Simulation summary

Within DD-PBE0 on HSE06 geometries, the Be_i–Mn_Ga complex in wurtzite GaN (P63mc) (charge state +2, S = 2, approximately Cs symmetry) is found to have a net spin on all the Be atoms of 0.01 electrons, a net spin on all the Ga atoms of 0.10 electrons, a net spin on all the Mn atoms of 3.83 electrons and a net spin on all the N atoms of 0.06 electrons.